Simulation summary

## Na2OsTaO6 (P21/c)
DFT (r2SCAN) results
E_compound − E_competing phases: 4 meV per atom

## tetragonal RuSi3Ti4 (I4/mcm)
DFT (r2SCAN) results
E_compound − E_competing phases: -5 meV per atom

## monoclinic Mn2O5V (C2/c)
r²SCAN+U results
E_compound − E_competing phases: 33 meV per atom

## triclinic tungsten oxytrichloride (P-1)
r²SCAN+rVV10 results
E_compound − E_competing phases: 9 meV per atom